We ran PBEsol+DMFT on a B dopant on a C site in FeAg3C6N6 (space group P-31m, trigonal) (on 1 of 12 sublattice sites) and found that its max. long-lived d moment (PM state) is 0.873 Bohr magnetons and its largest instantaneous d-shell magnetic moment is 1.641 Bohr magnetons. We ran HSE03 on ScNi2P2(100) surface (space group I4/mmm, tetragonal) (7.4 Å thick) and found that its electron work function is 4.2 eV. When the (100) surface of Ba2LaRh (space group P4/nmm) (12.3 Å film) is calculated with hybrid DFT (HSE06) (remark: doubtful: it includes the strain energy of another functional's geometry), the surface energy is 0.5 J m-2. When a Cl dopant on a Te site (3-fold site) in a sheet of diarsenic tritelluride (As2Te3) (with 8.33% chlorine) is calculated with DFT (r2SCAN) (remark: doubtful), the electron work function is 4.5 eV. We ran r²SCAN+rVV10 on the (10-11) surface of Ni2Se3 (space group R-3c) (7.5 Å film) and found that its electron work function is 5.4 eV. We ran DFT (PBEsol) on CuAgAu2In2Al2Te8 (space group C2, monoclinic) and found that its calculated Eg is 0.0 eV. We ran r²SCAN+D3(BJ) on ScAlCl6 (space group R3, rhombohedral) and found that its volume is 24 Å^3/atom. We ran OFR2 on a neutral Y vacancy in YCoAl5 (space group P4/mmm, tetragonal) (28 atoms per supercell, pure elements as reference) (remark: doubtful: it includes the strain energy of another functional's geometry) and found that its formation energy E_f is 3.0 eV. We ran SevenNet-l3i5 (machine-learned potential) on Co8Fe5RuNi2 (space group Fmm2, orthorhombic) and found that its volume is 11 Å^3/atom. We ran r²SCANh on BaPbSrCaTe4 (space group P2/m, monoclinic) and found that its volume is 37 Å^3/atom. We ran HISS on Lu2Au2In(100) surface (space group P4/mbm, tetragonal) (7.7 Å thick) (remark: doubtful) and found that its DOS within ~0.2 eV of EF is 0.548 states/eV per atom. We ran MACE-MPA-0 (machine-learned potential) on Hf5Te4Se4 (space group C2/m, monoclinic) and found that its speed of sound (shear waves, polycrystal) is 1.879 km s⁻¹ and its Debye temperature ΘD from the average sound velocity is 209.2 K.